H4Li2Mg (Cmmm, #65) by r2SCAN => heat of formation -0.34 eV/atom
BaCeCl3F3 (P-6, #174) by r2SCAN => heat of formation -3.22 eV/atom
YIO4 (Cmcm) by r2SCAN+rVV10 => heat of formation -1.93 eV/atom
Li3O4Ta (C2/m, #12) by r2SCAN+rVV10 => heat of formation -2.71 eV/atom
Ag3BrCl2 (P-3m1, #164) by r2SCAN => heat of formation -0.58 eV/atom
GdReMnH7 (R3m) by r2SCAN => heat of formation -0.24 eV/atom
GaO (P63/mmc, #194) by r2SCAN+rVV10 => heat of formation -1.65 eV/atom
Al4P2S3 (Cc, #9) by r2SCAN => heat of formation -1.01 eV/atom
SmThB4C4 (P4/m) by r2SCAN => heat of formation -0.48 eV/atom
Cs3PtH (Pm-3m) by r2SCAN+rVV10 => heat of formation -0.09 eV/atom
B2Hf4N3 (P-3m1, #164) by r2SCAN => heat of formation -1.60 eV/atom
LiZr2N3 (Immm) by r2SCAN => heat of formation -1.70 eV/atom
B2F7K (P1, #1) by r2SCAN+rVV10 => heat of formation -3.17 eV/atom
CsInO2 (I-42d, #122) by r2SCAN => heat of formation -1.68 eV/atom
Cu3O5Sr2 (Cmmm, #65) by rev-vdW-DF2 => heat of formation -1.64 eV/atom
MgPt5As (P4/mmm) by r2SCAN => heat of formation -0.53 eV/atom
CoNiO2 (R-3m, #166) by r2SCAN+U => heat of formation -1.23 eV/atom
CuGaZr (P-6m2, #187) by r2SCAN => heat of formation -0.51 eV/atom
Mg2Ni2Ga3Al (Cm) by r2SCAN => heat of formation -0.35 eV/atom
cubic Cl3MgRb by r2SCAN+rVV10 => heat of formation -2.31 eV/atom
Na3Sn (Pm-3m) by r2SCAN => heat of formation -0.10 eV/atom
NaAlSeS (Pna21) by r2SCAN+rVV10 => heat of formation -1.30 eV/atom
Cd2CsHg2La (P-6m2, #187) by r2SCAN => heat of formation -0.35 eV/atom
Al2MgS4 (P63mc, #186) by r2SCAN+rVV10 => heat of formation -1.38 eV/atom
Al3CuMg2 (P63/mmc, #194) by r2SCAN => heat of formation -0.12 eV/atom
Rb4Au2O (I4/mmm) by r2SCAN => heat of formation -0.61 eV/atom
BNa3O3 (Pnnm, #58) by r2SCAN => heat of formation -2.14 eV/atom
NSeZr (P-3m1, #164) by r2SCAN+rVV10 => heat of formation -1.43 eV/atom
xenotime-type AsLuO4 by r2SCAN => heat of formation -2.56 eV/atom
Cu3NiS8 (R-3, #148) by r2SCAN => heat of formation -0.24 eV/atom
Y2Ru3Si5 (Ibam) by r2SCAN => heat of formation -0.89 eV/atom
ClF2K (P4/mmm, #123) by HSE06 => heat of formation -1.64 eV/atom